Co1 Ga2 Mn1 (I4/mmm) by DFT (PBE) => ΔEf -0.13 eV per atom
Co3 O6 Te1 (C2/c) by r2SCAN+U => ΔEf -1.30 eV per atom
As1 Bi1 Sn1 Te1 (P3m1) by r2SCAN+rVV10 => ΔEf -0.11 eV per atom
C1 Sn3 Ti2 Zr3 (P6_3/mcm) by r2SCAN meta-GGA => ΔEf -0.74 eV per atom
Cs2AgF6 (Cmc21) by r2SCAN meta-GGA => ΔEf -2.03 eV per atom
C2 Cl4 N2 (P-1) by r2SCAN+D4 => ΔEf 0.03 eV per atom
F3 Rb1 Sn1 (R3m) by r2SCAN+rVV10 => ΔEf -2.65 eV per atom
B1 Cl2 Hf2 (P-3m1) by r2SCAN+rVV10 => ΔEf -1.62 eV per atom
AgZnVO4 (Pc) by r2SCAN meta-GGA => ΔEf -1.79 eV per atom
As2 Mn2 Tl1 (I4/mmm) by r2SCAN meta-GGA => ΔEf -0.30 eV per atom
B2 F7 Na1 (C2/c) by DFT (PBE) => ΔEf -2.89 eV per atom
Al3 As1 O6 (R3) by r2SCAN+rVV10 => ΔEf -2.78 eV per atom
NaTlCr2Cl6 (R3) by r2SCAN+rVV10 => ΔEf -1.52 eV per atom
Gd1 Mg1 Pt2 (P6_3/mmc) by DFT (PBE) => ΔEf -1.01 eV per atom
Mn2Ir4ZnGa (P4/mmm) by r2SCAN meta-GGA => ΔEf -0.43 eV per atom
As4 Cd1 Ga2 Si1 (I-42m) by r2SCAN+rVV10 => ΔEf -0.30 eV per atom
Cl5 P1 (R3m) by r2SCAN+D4 => ΔEf -0.78 eV per atom; vs experiment: Cl5 P1 (P4/n): formation enthalpy -106 kcal/mol (relative to white phosphorus)
K3MgCo2F9 (P4/mmm) by r2SCAN+U => ΔEf -2.99 eV per atom
KBr2 (I4/mmm) by r2SCAN+rVV10 => ΔEf -1.32 eV per atom
Li1 Lu1 O2 (P2_1/c) by r2SCAN meta-GGA => ΔEf -3.13 eV per atom
Li7Co2O7 (P-31m) by r2SCAN meta-GGA => ΔEf -1.79 eV per atom
Rh1 Ru2 V1 (Cmcm), without spin polarization by r2SCAN meta-GGA => ΔEf -0.24 eV per atom
B1 Be2 F3 H4 (P2_1) by r2SCAN+rVV10 => ΔEf -1.63 eV per atom
Ba4 K1 O1 Sb3 (I4/mcm) by r2SCAN meta-GGA => ΔEf -1.57 eV per atom